DFT results

low-density a-InGaZnO₄ model with ρ = 5.53 g·cm⁻³, H atom (neighbours Zn at 1.75 Å (which has 4 O), In at 1.95 Å (5 O); nearest O at 2.62 and 2.65 Å) at interstitial H (charge -1; as H on metal; nearest metals Zn at 1.8 Å, In at 1.9 Å, Ga at 2.6 Å, Zn at 2.7 Å and Ga at 3.4 Å) by r2SCAN (remark: such values missed their lab check, which had only other elements; a learned potential made the glass; usually not the lowest form at this charge) => ²H quadrupole coupling constant C_Q 0.060 MHz, asymmetry parameter of the nuclear quadrupole interaction 0.10